Computed values

Within ωB97X-D3(BJ), gaseous MoO(NMe2)2⁻ (doublet, anion of: bis(dimethylamido)oxomolybdenum) is found to have a lowest integrated Hirshfeld spin density on a dimethylamido (NMe2) ligand of 0.05 and a highest Hirshfeld spin population of any NMe2 group of 0.07. Within ωB97X-D3(BJ), gaseous HfCl(NMe2)3⁺ (doublet, cation of: chlorotris(dimethylamido)hafnium) is found to have a lowest integrated Hirshfeld spin density on a dimethylamido (NMe2) ligand of 0.01 and a highest Hirshfeld spin population of any NMe2 group of 0.91. Within ωB97X-D3(BJ), gaseous GaH(NMe2)2⁺ (doublet, cation of: bis(dimethylamido)hydridogallium) is found to have a lowest integrated Hirshfeld spin density on a dimethylamido (NMe2) ligand of 0.04 and a highest Hirshfeld spin population of any NMe2 group of 0.95. gaseous BH(NMe2)2⁺ (doublet, cation of: bis(dimethylamino)borane) was studied in ωB97X-D3(BJ), where its lowest integrated Hirshfeld spin density on a dimethylamido (NMe2) ligand equals 0.49 and its highest Hirshfeld spin population of any NMe2 group equals 0.56. gaseous MoO2(NMe2)2⁺ (doublet, cation of: bis(dimethylamido)dioxomolybdenum) was studied in ωB97X-D3(BJ), where its lowest integrated Hirshfeld spin density on a dimethylamido (NMe2) ligand equals 0.28 and its highest Hirshfeld spin population of any NMe2 group equals 0.86. gaseous Hf(NH2)(NMe2)3⁺ (doublet, cation of: amidotris(dimethylamido)hafnium) was studied in ωB97X-D3(BJ), where its lowest integrated Hirshfeld spin density on a dimethylamido (NMe2) ligand equals 0.03 and its highest Hirshfeld spin population of any NMe2 group equals 0.91. gaseous GeCl2(NMe2)2⁺ (doublet, cation of: dichlorobis(dimethylamino)germane) was studied in ωB97X-D3(BJ), where its lowest integrated Hirshfeld spin density on a dimethylamido (NMe2) ligand equals 0.00 and its highest Hirshfeld spin population of any NMe2 group equals 0.95.